Simulation summary

In3GaN4 (space group Cm) was studied in r2SCAN, where its highest mode slope equals 5.3 cm-1/GPa, its highest mode Gruneisen parameter equals 1.28, its least Gruneisen parameter of modes from 50 cm-1 equals -1.0 and its bulk modulus equals 150 GPa. ScFeGe (space group P-62m, No. 189) was studied in r2SCAN, where its highest mode slope equals 3.4 cm-1/GPa, its highest mode Gruneisen parameter equals 1.28, its least Gruneisen parameter of modes from 50 cm-1 equals 1.0 and its bulk modulus equals 110 GPa. Within r2SCAN, LaCu2 (space group P6/mmm, No. 191) is found to have a highest mode slope of 4.1 cm-1/GPa, a highest mode Gruneisen parameter of 1.52, a least Gruneisen parameter of modes from 50 cm-1 of 0.8 and a bulk modulus of 68 GPa. Within r²SCAN+rVV10, Si2TeSe3 (space group Cm, No. 8) is found to have a highest mode slope of 0.8 cm-1/GPa, a highest mode Gruneisen parameter of 0.02, a least Gruneisen parameter of modes from 50 cm-1 of -0.11 and a bulk modulus of 11 GPa.